Simulation summary

triclinic Ca16Hf15TeO48 (P1)
functional: r2SCAN, from the elastic constants
longitudinal sound velocity v_l (polycrystalline average): 6.52 km/s
polycrystalline shear wave velocity v_s: 3.71 km/s
Debye temperature θ_D calculated from elastic constants: 525 K

tetragonal Bi2CuO4 (P4/ncc)
functional: r2SCAN+U, from the elastic constants
longitudinal sound velocity v_l (polycrystalline average): 3.39 km/s
polycrystalline shear wave velocity v_s: 1.80 km/s
Debye temperature θ_D calculated from elastic constants: 235 K